Within r2SCAN + spin-orbit coupling + Boltzmann transport with a constant mean free path, Nb2Be17 [R-3m] (r2SCAN structure) (remark: not checked against measurements) is found to have a [ρ(B) − ρ(0)]/ρ(0) (orbital, B ⊥ J, mean of three axes, Bλ = 100 T nm) of 1.7 %, a [ρ(B) − ρ(0)]/ρ(0) (orbital, B ⊥ J, mean of three axes, Bλ = 1000 T nm) of 45 %, an ordinary (orbital) longitudinal magnetoresistance averaged over three axes at a field–mean-free-path product of 100 T nm of 1.1 % and an ordinary (orbital) longitudinal magnetoresistance averaged over three axes at a field–mean-free-path product of 1000 T nm of 34 %.

Within optB88-vdW on rev-vdW-DF2 geometries, an ordered monolayer of the sulfonic acid C4H10O3S (R-SO3H → RSO3* + ½ H2, R = butyl) on clean W(110) (4.04 molecules per nm², 2 per cell) (remark: not checked against measurements) is found to have a per-molecule reaction energy ΔE_r (from the uncoated surface and gaseous reactant, ΔE_r < 0 favorable) of -2.90 eV.

Rh migration by the vacancy mechanism in Al3Sc [Pm-3m] (on Al's site, paired with a vacancy of Al) was studied in r²SCAN, where its QTAIM charge of Rh in the ground-state configuration equals -2.35 e, its Rh magnetic moment in the lowest-energy configuration equals 0.0 μ_B, its ΔV_rel (ground state) equals -3.8 Å3, its minimum Rh-Al distance in the ground state equals 2.74 Å and its minimum Rh-Sc distance in the ground state equals 2.94 Å.

Within DD-RSH-CAM, Nb on Ce's site in ceria (CeO2) [Fm-3m] (remark: this charge state isn't settled) is found to have a d_NN(Nb–O) at q = +2 of 1.89 Å, a niobium displacement from the lattice site in the +2 charge state of 0.08 Å, a d_NN(Nb–O) at q = +1 of 1.88 Å, a niobium displacement from the lattice site in the +1 charge state of 0.01 Å, a d_NN(Nb–O) at q = 0 of 1.88 Å and a niobium displacement from the lattice site in the 0 charge state of 0.04 Å.

Within BEEF-vdW on rescaled rev-vdW-DF2 geometries, a single B dopant replacing a host atom 4.2 Å under the Ru(0001) surface (remark: the same calculation in rev-vdW-DF2 missed its lab check on pure metals) is found to have a reaction energy of B-for-Ru substitution by BH3 gas, with 3/2 H2(g) and solid Ru as by-products of 1.13 eV.

Mo at the Σ5 (210)[001] symmetric tilt grain boundary in fcc Rh (one solute atom per 0.81 nm²) was studied in RPBE (remark: the same calculation in r2SCAN missed its lab check), where its solute segregation energy to the lowest-energy site from a substitutional site in bulk Rh (negative if bound) equals -0.04 eV.

Within LDA + Landauer transport, the Σ13 (320) twin boundary in B20 CoSi (remark: the same calculation in r2SCAN missed its lab check on pure metals' clean boundaries; sensitive to the cell, as the crystal has few channels; its magnetic state is unsure) is found to have an area-specific resistance of 45.2 fΩ m², an average reflection probability R of 78.0 % and a G/A (Landauer) of 0.01727 ×10¹⁵ S/m².

Within a collision-limit estimate on ωB97M-V//PBE0-D3(BJ) with Lindemann falloff, the gas-phase reaction WOCl3 → WOCl2 + Cl (remark: not checked against measurements; a ground state's spin is unsure) is found to have a log10 of the upper-bound first-order rate constant (s⁻¹) at 300 °C under 100 Pa of N2 of -16.7.

A surface In atom (bonded to 3 O, and to C of the adsorbate; 0.5 Å below the adsorbate-free surface's top heavy atom) beside reacted ZnEt2 (split into C2H5Zn (on O) and C2H5 (on In)) on bare amorphous InGaZnO4 (coverage 0.86 per nm²) was studied in PBEsol ΔSCF on r2SCAN+rVV10 geometries (remark: its lab check passed, but had no case like this; one small patch, and a learned potential made the glass; its calibration, in a metal, may not carry over; other products may be lower), where its In 3d5/2 XPS binding energy referred to the vacuum level of the surface before adsorption and calibrated to a single measured peak equals 450.10 eV.

Li2AgIn [F-43m] was studied in HSE06 (remark: not checked against measurements), where its ρ₀λ product (constant mean free path approximation) equals 9.73 ×10⁻¹⁶ Ω m².

The model's only O atom bonded to two In and one Zn in the amorphous InGaZn4O7 in a stack of amorphous Al2O3 on amorphous InGaZn4O7 was studied in PBEsol on HSE06 geometries (remark: atoms' shifts narrowly missed their lab check; one small model of the interface), where its O 1s binding energy shift without final-state screening, with zero at the mean line inside the amorphous InGaZn4O7 film equals 0.36 eV.

Within r2SCAN+rVV10, Rh_3/α-Al2O3(0001) (clean surface) (unreacted with the surface) (remark: this method missed its lab check; the flat form isn't level) is found to have an energy of the heaped or upright form less the flat-lying form of 0.34 eV.

Within CCSD(T)//ωB97X-D3(BJ), gaseous FNO2 (name: nitryl fluoride) (remark: not checked against measurements) is found to have a vertical ionization potential of 13.45 eV, an AIE (cation is a loosely bound fragment complex) of 11.72 eV, an adiabatic electron affinity (AEA) with a strongly stretched anion geometry of 1.73 eV and a vertical detachment energy (VDE) of the highly stretched anion of 3.66 eV.

the reaction CoH(PF2)(PF3)* → CoH(PF2)* + PF3* on Al/Co-terminated CoAl(110) was studied in optB88-vdW//rev-vdW-DF2 (remark: this method puts whole depositions too far uphill), where its surface reaction energy ΔE, each adsorbate in its own cell equals 0.01 eV.

Within HSE06 on r2SCAN+rVV10 geometries, antipolar orthorhombic (Pbca) Hf0.5Zr0.5O2 with Mg on 3.12% of the cation sites and compensating vacancies on 1.56% of the O sites (clamped to the polar phase's (001) plane at +2% biaxial strain, in its own lowest orientation, one quasi-random Zr16Hf15MgO63 cell) (remark: not checked against measurements) is found to have a computed bandgap (counting any defect levels) of 5.47 eV.

Within HSE06-D3//r2SCAN+rVV10, XeF2-adsorbed hydroxylated m-ZrO2 (-111) surface, 4.5 bridging OH groups/nm² (coverage 0.75 per nm², intact) (remark: not checked against measurements; at best metastable, as a reacted form is lower in r2SCAN+rVV10) is found to have an E_slab+ads − E_slab − E_ads,free of -0.79 eV.

perovskite-type BaTiO3 in which magnesium replaces 1 of the barium atoms in 8 formula units (stress-free, space group P4mm, pseudocubic axes a ≤ b ≤ c) was studied in PBEsol on r2SCAN+rVV10 geometries (remark: not checked against measurements), where its ⟨Z*_aa⟩ of Ba equals 2.73 e, its site-averaged b-axis Born effective charge of barium equals 2.73 e, its average c-axis Born charge of barium equals 2.88 e, its ⟨Z*_aa⟩ of Mg equals 2.24 e, its site-averaged b-axis Born effective charge of magnesium equals 2.24 e and its average c-axis Born charge of magnesium equals 2.16 e.

Ti_W–H_ad complex in free-standing monolayer 2H-WSe2 was studied in HSE06 (remark: the same atoms are lower as another defect; not checked against measurements), where its formation energy when neutral (from hcp Ti, H2 gas and bcc W) equals -0.15 eV.

near-interfacial V_O in an amorphous ZrO2/Al2O3 bilayer, both layers amorphous (1.8 Å into the amorphous ZrO2 from interface 1, total charge +1, reaction: H in the O vacancy → the vacancy + H on a nearby anion) was studied in HISS (remark: one path at one site in one model; an end point may not be fully relaxed; the products have a lower arrangement; not checked against measurements), where its reverse barrier equals 0.24 eV.

Within HSE06, the C interstitial in tetragonal perovskite barium titanate (remark: the perfect host is probably unstable at 0 K; a lower state may be missing; the host's gap is unsure; this method missed its lab check) is found to have a (4+/2+) defect level above the top of the valence band of 2.91 eV and a (4+/2+) defect level below the bottom of the conduction band of 0.46 eV.

Within transition-state theory on ωB97M-V//r2SCAN+rVV10, the reaction NH2* + triazole → C2H2N3* + NH3 (triazole = 1,2,4-triazole) on amorphous Si3N4 with 4.3 NH2 and 4.3 NH per nm² (1.16 nm² cell, gas at 10 Pa) (remark: r2SCAN+rVV10 missed its lab check on sticking probabilities; a lower path may exist; its edge-sharing tetrahedra may be unusually reactive; one patch of a glass that a learned potential made; the slab has a lower form) is found to have a log10 of the net rate per site in s⁻¹ at 150 °C, ignoring competing reactions of -5.4, a log10 of the net rate per site in s⁻¹ at 250 °C, ignoring competing reactions of -4.4, a log10 of the net rate per site in s⁻¹ at 350 °C, ignoring competing reactions of -3.8 and a log10 of the net rate per site in s⁻¹ at 450 °C, ignoring competing reactions of -3.3.

the reaction Al(iPr-amd)(C2H5)2* → Al(iPr-amd)(C2H5)* + C2H5* on Al/Ni-terminated NiAl(110) (iPr-amd: N,N'-diisopropylacetamidinate) was studied in rev-vdW-DF2, where its Al–C distance in the transition state, breaking bond equals 2.58 Å, its magnitude of the TS imaginary frequency with the slab atoms held fixed equals 70 1/cm, its net Bader charge of the adsorbate at the transition state equals -0.15 e and its ZPE(TS) − ZPE(reactant state) equals 0.02 eV.

wurtzite AlN with Er on 8.33% of the cation sites (stress-free, one quasi-random Al44Er4N48 cell, single domain) was studied in r²SCAN (remark: the same calculation in r2SCAN+rVV10 missed its lab check), where its piezoelectric coefficient d33 equals 6.9 pm/V, its piezoelectric coefficient d31 equals -2.8 pm/V, its piezoelectric coefficient d15 equals -2.8 pm/V and its d33,f of a substrate-clamped film along the c axis equals 4.97 pm/V.

Within r²SCAN, an H atom (neighbours In at 1.81 Å (which has 5 O), Zn at 1.99 Å (4 O); nearest O at 2.52 and 2.71 Å; H at 2.16 Å) at an O vacancy holding two H (charge 0; as two H on metals; the missing O was bonded to 3 In and 1 Zn; nearest metals Zn at 2.1 Å, In at 2.2 Å, In at 2.3 Å, In at 2.5 Å and Zn at 3.1 Å) in non-crystalline In–Ga–Zn oxide with [In]:[Ga]:[Zn] = 4:2:3 (remark: such values missed their lab check, which had only other elements; a learned potential made the glass) is found to have a ²H C_Q of 0.056 MHz and a quadrupolar asymmetry of 0.07.